Computed values

Compound & System & Functional & Remark & Result \\
\hline
wurtzite ZnO(0001) capacitor with short-circuited Ag(111) electrodes & 8 cation planes in the film, lattice mismatch taken up by straining the fcc silver, sharp-interface monodomain model & r2SCAN+rVV10 & not checked against measurements; a band edge is near the Fermi level in r2SCAN+rVV10, so carriers may spill into the film & zero-field out-of-plane polarisation of the structure at the film centre, referenced to the layered hexagonal structure 84.2 μC cm⁻² \\
shorted parallel-plate capacitor made of (0001)-oriented WZ Zn$_{0.67}$Mg$_{0.33}$O and (111)-oriented, silicon-terminated CoSi$_{2}$ electrodes & 8 cation planes thick, ordered alloy with zigzag chains of the rarer cation, fluorite-type CoSi2 strained to fit the film, single domain & r2SCAN+rVV10 & not checked against measurements; an electrode reconstructed; an interface reacted; a band edge is near the Fermi level in r2SCAN+rVV10, so carriers may spill into the film & zero-field out-of-plane polarisation of the structure at the film centre, referenced to the layered hexagonal structure 83.9 μC cm⁻²; D at the film center 84.7 μC cm⁻² \\
shorted FeCAP made of (001)-oriented Pca21 ZrO$_{2}$ and W(110) electrodes & 8 cation planes, body-centred cubic W strained to fit the film, ideally sharp interfaces, monodomain, P taken relative to cubic fluorite, top interface with 1/2 N added and 1/2 O removed per outermost cation, P toward the top interface & r2SCAN+rVV10 & not checked against measurements & out-of-plane zero-field polarization of the structure at the film center, relative to cubic fluorite 51.0 μC cm⁻²; D at the film center 50.5 μC cm⁻²; out-of-plane strain ε$_{zz}$ in the middle of the film (vs. bulk at the same in-plane lattice constants) 0.0 %; bulk value of the average out-of-plane cation–anion polar shift 0.29 Å \\
ferroelectric Pca2_1 ZrO$_{2}$(001) film sandwiched between N-terminated ZrN(111) electrodes under short-circuit conditions & 8 cation planes thick, rock-salt ZrN strained to fit the film, single domain, polarization counted from cubic fluorite & r2SCAN+rVV10 & not checked against measurements; the electrode is strained by up to 6.2%; an electrode reconstructed; an interface reacted & out-of-plane zero-field polarization of the structure at the film center, relative to cubic fluorite 46.0 μC cm⁻²; D at the film center 44.1 μC cm⁻²; out-of-plane strain ε$_{zz}$ in the middle of the film (vs. bulk at the same in-plane lattice constants) 0.0 % \\